SiC (space group P-6m2, no. 187)
functional: LDA
remark: doubtful: it includes the strain energy of another functional's geometry
relative total energy (P3m1 phase taken as zero): 1339 meV per atom

zinc-blende GeC (space group F-43m)
functional: PBEsol
relative total energy (P3m1 phase taken as zero): -0.06 meV per atom

ordered ZnS0.5Se0.5 (space group P-4m2, no. 115)
functional: Stillinger-Weber (force field)
relative total energy (P3m1 phase taken as zero): -0.43 meV per atom